Calculated properties

Formula & Case & Method & Remark & ΔE$_{rxn}$ (species adsorbed separately) [eV] \\
\hline
the reaction CCHCH2CCCHCHC* → CCH2CHC* + CCHCHC* on Ru(0001) precovered with 2.0 CN per nm² & 1.02 nm² cell & rev-vdW-DF2 & not checked against measurements; close to its periodic image, so may depend on the cell's size & -0.46 \\
conversion of star-type C4* to CCC* by loss of C* on the silicon-terminated (111) face of NiSi$_{2}$ & star-C4: three bare carbon atoms around a fourth & RPBE//rev-vdW-DF2 & not checked against measurements; the surface itself rearranges & -0.98 \\